Simulation summary

Sr4Mo4O11 (Pba2) was studied in r²SCAN, where its volume per atom equals 15.1 Å³/atom.
Within r2SCAN+rVV10, AlSnAsO4 (P21) is found to have a volume per atom of 14.7 Å³/atom.
orthorhombic BaCu2O3 (barium copper oxide) (Fddd) was studied in r2SCAN+U, where its volume per atom equals 14.4 Å³/atom.
NbRuIn2Sn3 (Cm) was studied in r²SCAN, where its volume per atom equals 22.2 Å³/atom.
Within r2SCAN+rVV10, trigonal AgSbTeSe (P3m1) is found to have a volume per atom of 28.4 Å³/atom.
tetragonal InZrTaN4 (indium zirconium tantalum nitride) (P4122) was studied in r²SCAN, where its volume per atom equals 13.1 Å³/atom.
Within r2SCAN+rVV10, trigonal Cr2WSe5 (chromium tungsten selenide) (P312) is found to have a volume per atom of 21.1 Å³/atom.
Within r²SCAN, rhombohedral MgInN (magnesium indium nitride) (R-3m) is found to have a volume per atom of 18.0 Å³/atom.